- shorted KNbO₃-based FeCAP (P4mm phase, (001) orientation) with V(001) electrodes, 16 cation planes thick, ending in NbO2 below and KO above, bcc V strained to fit the film, abrupt single-domain model, polarized away from the top interface, reached by spontaneous reversal from the opposite polarity, planes counted from the interface that the polarization points away from: r2SCAN+rVV10 (remark: not checked against measurements; the electrode is strained by up to 5.8%) out-of-plane polar cation-anion offset in cation plane 7 0.12 Å, out-of-plane polar cation-anion offset in cation plane 8 0.17 Å, out-of-plane polar cation-anion offset in cation plane 9 0.11 Å, out-of-plane polar cation-anion offset in cation plane 10 0.16 Å, out-of-plane polar cation-anion offset in cation plane 11 0.10 Å, out-of-plane polar cation-anion offset in cation plane 12 0.15 Å
- short-circuited IrAl(001)/Ga₀.₆₇Sc₀.₃₃N(0001)/IrAl(001) capacitor with a wurtzite film and Ir-terminated electrodes, 8 cation monolayers, ordered supercell with zigzag chains of the less abundant cation, CsCl-type IrAl strained to match the film in-plane, atomically abrupt single-domain model, layers indexed from the P-tail interface: r2SCAN+rVV10 (remark: not checked against measurements) out-of-plane polar cation-anion offset in cation plane 7 0.58 Å, out-of-plane polar cation-anion offset in cation plane 8 0.62 Å
- short-circuited TiN(111)/Al₀.₆₇Sc₀.₃₃N(0001)/TiN(111) capacitor with a wurtzite film and Ti-terminated electrodes, 8 cation planes thick, ordered alloy with zigzag chains of the rarer cation, rock-salt TiN strained to fit the film, single domain, with In in place of all the outermost cations at its top interface, polarized toward the top interface, planes counted from the interface that the polarization points away from: r2SCAN+rVV10 (remark: not checked against measurements; the electrode is strained by up to 5.6%; an interface reacted) out-of-plane polar cation-anion offset in cation plane 7 0.55 Å, out-of-plane polar cation-anion offset in cation plane 8 -1.68 Å